Computed values

| Formula | Symmetry | Functional | Bulk modulus [GPa] |
|---|---|---|---|
| Ti₂Cr₂C₃ | C2/m, monoclinic | r²SCAN | 197 |
| rankinite (Ca₃Si₂O₇) | - | r2SCAN+rVV10 | 97 |
| Tl₂Cu₂Zr₃S₈ | C2/m, monoclinic | r²SCAN | 37 |
| CdGa2S4 | C2/m | r²SCAN | 29 |
| CaMg₃GeN₄ | Cm, monoclinic | r²SCAN | 120 |
| C₆H₈N₄ | Pna2₁, orthorhombic | r²SCAN | 15 |
| RbCdCl₃ | Pnma, orthorhombic | r2SCAN+rVV10 | 25 |
| Ni₂MnTe₃ | P2₁/m, monoclinic | r²SCAN | 21 |
| Ba₃VO₆ | Cmc2₁, orthorhombic | r²SCAN | 51 |
| SrCrTeO₆ | P312, trigonal | r²SCAN | 105 |
| Li₂CoO₂ | P-3m1, trigonal | r²SCAN | 125 |
| Zr₃AsTe₃ | P3m1, trigonal | r2SCAN+rVV10 | 48 |